According to RPBE ΔSCF on r2SCAN+rVV10 geometries, a surface Ni atom (bonded to 4 Si, and to Cl of the adsorbate; 0.1 Å above the adsorbate-free surface's top heavy atom; one of 2 alike) beside intact adsorbed MoCl5 on bare NiSi (010) substrate (Pnma axes, b < a, c) (coverage 0.89 per nm²) (remark: its lab check passed, but had no case like this; the thin slab distorts; the surface is metastable, as it has a lower form; partly dissociated, with a bond stretched by over 18%; at best metastable, as a reacted form is lower) has a binding energy offset of the nickel 2p3/2 photoemission peak from the substrate's own peak of -0.87 eV.